YNi2PaO6 (P21/c)
functional: HSE06 hybrid DFT
theoretical energy band gap: 4.2 eV

CsP2AtO8 (C2/m)
functional: r2SCAN shifted to the HSE06 gap with spin–orbit coupling
n (λ = 589 nm, E at 33° to a): 1.90
nb(589 nm): 2.01
refractive index at 589 nm at 27° to the c axis: 2.05

NpLa2Cs3Te6 (C2/m)
functional: r2SCAN+rVV10
effective mass of holes at 5° to the a-axis: 1.0 m_e
b-axis hole effective mass: 1.6 m_e
hole mass 5° off the ab-plane normal: 5.4 m_e

Mo3V8Nb (P3m1)
functional: r2SCAN meta-GGA
ΔHf: 0.0 eV per atom